According to PBE, KO3Ru (R-3, no. 148) has a calculated bandgap energy of 0.20 eV.

At the r2SCAN+rVV10 level, diamminenickel(II) iodide (Imm2, no. 44) shows a formation energy per atom of -0.44 eV per atom. Measurements on Ni(NH3)2I2 (phase not stated) find a formation enthalpy of -350 kJ/mol (single crystal).

At the r2SCAN level, AlGeTi6 (P4/mmm, no. 123) shows a formation energy per atom of -0.33 eV per atom.

According to r2SCAN, C4Ta2TiV (I4/mmm, no. 139) has a bulk modulus K of 300 GPa.

According to PBE, Ir3La2OsSi4 (C222, no. 21) has a shear modulus of 99.1 GPa and a Young's modulus of 243 GPa.

At the r2SCANh level, Al2BeLi4MgNa2S8 (P1, no. 1) (no spin) shows a formation energy per atom of -1.44 eV per atom.

At the r2SCAN level, WMnB2 (I-4m2) shows a cell volume per atom of 9.4 Å3/atom.

At the PBE level, F6InSc (P-31c, no. 163) shows a formation energy per atom of -3.21 eV per atom.